Crystal, System, Functional, Remark, "Co 2p3/2 binding energy (referenced to the Fermi level, calibrated to one measured line) [eV]"
bare Co(0001), "Co atom (bonded to 7 C, and to 2 Co of the surface) of intact adsorbed CoCp(CO)2, coverage 1.19 per nm²", PBEsol ΔSCF on r2SCAN+rVV10 geometries, "its lab check passed, but had no case like this; its calibration, in a metal, may not carry over; less sure for a transition metal in a compound", 779.14